First-principles data

trigonal Mg(OH)2(0001)/face-centered cubic Pd(111) by r²SCAN+rVV10 (remark: an idealized interface; this method failed its lab check) => frozen-ion inverse interfacial capacitance -0.4 m²/F, extra SiO₂-equivalent thickness with electronic screening only -0.1 angstrom
trigonal Si3N4(10-10)/CaF2-type NiSi2(110), which rearranged by r²SCAN+rVV10 (remark: an idealized interface; this method failed its lab check) => frozen-ion inverse interfacial capacitance 0.0 m²/F, extra SiO₂-equivalent thickness with electronic screening only 0.0 angstrom
epitaxial BaTiO3/Ge(001), with 4 added O atoms by r²SCAN+rVV10 (remark: an idealized interface; not checked against measurements) => frozen-ion inverse interfacial capacitance 9.9 m²/F, extra SiO₂-equivalent thickness with electronic screening only 3.4 angstrom
rhombohedral Ga2O3(0001)/cubic RuAl(111), which rearranged by r²SCAN+rVV10 (remark: carriers leaked into the film; an idealized interface; this method failed its lab check) => frozen-ion inverse interfacial capacitance 0.1 m²/F, extra SiO₂-equivalent thickness with electronic screening only 0.0 angstrom